Compound  Symmetry  Method  Maximum polar-mode LO frequency ω$_{LO}$ [cm-1]
Ba$_{3}$InIrO$_{9}$Ru  P6$_{3}$mc, no. 186  r2SCAN and HSE06  776